Calculated properties

Q: What does transition-state theory on optB88-vdW//r²SCAN+rVV10 (no better than guessing on published processes) give for the initial uptake of MoCl5 after the inhibitor (dimethylamino)trimethylsilane (100 Pa; a layer with a one-molecule gap in each cell wherever it stays, which leaves bare Al2O3 with none) on bare Mo(110) versus bare amorphous Al2O3 (precursor at 10 Pa) (remark: r2SCAN+rVV10 missed its lab check on sticking probabilities; first steps on ideal surfaces, not a film's selectivity; one patch of a glass that a learned potential made; this approach missed its lab check on selectivity; uptake on Mo(110) may be too high; uptake on bare Al2O3 may be too high)?
A: The log10 of the uptake rate on Mo(110) over that on bare Al2O3 (250 °C) is 0.0, the log10 of the uptake rate on Mo(110) over that on bare Al2O3 (400 °C) is 0.0 and the log10 of the uptake rate on Mo(110) over that on bare Al2O3 (550 °C) is 0.3.